First-principles data

monoclinic Zr₂ON₂ (C2/m), Zr-site Ti by the study of a defect (r2SCAN, against HSE06's band edges) → defect formation energy for a midgap Fermi level, minimized over the allowed atomic chemical potentials 0.45 eV